With MGGAC, we obtain for Al5AsN3P (C222_1) a theoretical band gap of 0.95 eV.
Calculations on zinc-blende magnesium selenide (+3% equibiaxial strain in (001)) with DSH yield a theoretical band gap of 4.29 eV. Experimentally, unstrained MgSe (zinc blende, F-43m) has a band gap of 4.05 eV (300 K).
Calculations on Nb2Ni (Fmmm) (keeping the Nb2Pd lattice) with GGA-PBEsol yield a theoretical band gap of 0.00 eV.
With OFR2, we obtain for BV2 (I4/mcm) (P = 5 GPa) a theoretical band gap of 0.00 eV.
With HSEsol, we obtain for CrAs2Se6 (R3) (+2.4% biaxial strain in the (0001) plane) a theoretical band gap of 0.00 eV.
With GGA-PBEsol, we obtain for EuZnGa2 (Cmcm) a theoretical band gap of 0.00 eV.
With rMS-RPBEl, we obtain for GePtTi (P4/nmm) a theoretical band gap of 0.00 eV.
With PBEsol+D3, we obtain for hexagonal gallium(II) sulfide a theoretical band gap of 1.65 eV. In experiments on it, the band gap is 2.4 eV (approximate).